{"compound": "TiP2S6", "space_group": "Fdd2", "method": "r2SCAN+rVV10", "shear modulus G [GPa]": 7, "E [GPa]": 17}